Simulation summary

- amorphous InGaZnO4 of low density (5.53 g/cm³), In atom (bonded to 6 O; to 5 O without the defect; 3.28 Å from the defect) at interstitial H (charge +1; as a hydroxyl; nearest metals Ga at 2.3 Å, In at 2.8 Å, In at 2.9 Å, In at 3.2 Å and In at 3.3 Å): LAK on r²SCAN geometries (remark: such values missed their lab check, which had only other elements; a learned potential made the glass) quadrupole coupling C_Q of ¹¹⁵In 332 MHz
- amorphous oxide of In and Ga in the atomic ratio 2:1, In atom (bonded to 6 O at 2.06 to 2.37 Å), defect-free, quenched sample 1: HSE06 on r²SCAN geometries (remark: such values missed their lab check, which had only other elements; a learned potential made the glass) quadrupole coupling C_Q of ¹¹⁵In -256 MHz
- amorphous oxide of In and Ga in the atomic ratio 3:1, In atom (bonded to 6 O at 2.07 to 2.43 Å), defect-free, quenched sample 2: LAK on r²SCAN geometries (remark: such values missed their lab check, which had only other elements; a learned potential made the glass; the sign means little, as η is near 1) quadrupole coupling C_Q of ¹¹⁵In -177 MHz
- a-InGaZnO (In:Ga:Zn = 1:3:2), In atom (bonded to 5 O at 2.09 to 2.19 Å), defect-free, quenched sample 3: LAK on r²SCAN geometries (remark: such values missed their lab check, which had only other elements; a learned potential made the glass) quadrupole coupling C_Q of ¹¹⁵In 134 MHz
- amorphous In-Ga-Zn oxide (In:Ga:Zn = 10:1:1), In atom (bonded to 6 O at 2.08 to 2.38 Å), defect-free, quenched sample 4: HSE06 on r²SCAN geometries (remark: such values missed their lab check, which had only other elements; a learned potential made the glass; the sign means little, as η is near 1) quadrupole coupling C_Q of ¹¹⁵In 163 MHz
- a-InGaZnO (In:Ga:Zn = 3:1:1), In atom (with a share of the trapped electrons; neighbours O at 2.12, 2.16, 2.33 and 2.39 Å; nearest metal Ga at 2.64 Å; 2.3 Å from the defect) at an O vacancy holding one H (charge -1; as H on metal; the missing O was bonded to 2 In and 2 Zn; nearest metals Zn at 2.0 Å, In at 2.3 Å, In at 2.4 Å, Ga at 2.5 Å and Zn at 2.6 Å): DFT (r2SCAN) (remark: such values missed their lab check, which had only other elements; a learned potential made the glass; it may ionize in a larger cell; metals trap two of the electrons, and in HSE06 such forms are almost never as stable as charge +1; the sign means little, as η is near 1) quadrupole coupling C_Q of ¹¹⁵In 292 MHz, field-gradient asymmetry η 0.89
- a-InGaZnO (In:Ga:Zn = 3:1:2), In atom (with a share of the trapped electrons; neighbours O at 2.09, 2.17, 2.31, 2.42 and 2.45 Å; nearest metal In at 3.03 Å; 1.65 Å from the defect) at an O vacancy (charge 0; the missing O was bonded to 2 In and 1 Ga; nearest metals In at 1.5 Å, In at 1.6 Å, Ga at 2.9 Å, Ga at 3.1 Å and In at 3.4 Å): DFT (r2SCAN) (remark: such values missed their lab check, which had only other elements; a learned potential made the glass; it may ionize in a larger cell; includes a lasting rearrangement of the glass; the sign means little, as η is near 1) quadrupole coupling C_Q of ¹¹⁵In -247 MHz, field-gradient asymmetry η 0.79
- amorphous oxide of In and Zn in the atomic ratio 5:1, In atom (bonded to 6 O; 3.88 Å from the defect) at an O vacancy (charge 0; the missing O was bonded to 4 In; nearest metals In at 2.1 Å, In at 2.2 Å, In at 2.6 Å, In at 2.7 Å and Zn at 3.3 Å): DFT (r2SCAN) (remark: such values missed their lab check, which had only other elements; a learned potential made the glass; the structure isn't a minimum in HSE06) quadrupole coupling C_Q of ¹¹⁵In 154 MHz, field-gradient asymmetry η 0.88